{"formula": "KC3O4N5", "sg": "P21/c, monoclinic", "xc": "DFT (r2SCAN)", "average net Bader charge per K atom [e]": 0.90, "average net Bader charge per C atom [e]": 0.74, "average net Bader charge per O atom [e]": -0.50, "average net Bader charge per N atom [e]": -0.23}
{"formula": "Eu5Mn2O12", "sg": "C2/m, monoclinic", "xc": "hybrid DFT (HSE06)", "theoretical bandgap [eV]": 0.00}
{"formula": "CoIrGe4", "sg": "P4/mmm", "xc": "DFT (r2SCAN)", "average net Bader charge per Co atom [e]": -0.36, "average net Bader charge per Ir atom [e]": -1.01, "average net Bader charge per Ge atom [e]": 0.34}
{"formula": "Rh4InSb3", "sg": "Pm, monoclinic", "xc": "DFT (r2SCAN)", "E_form [eV per atom]": -0.54}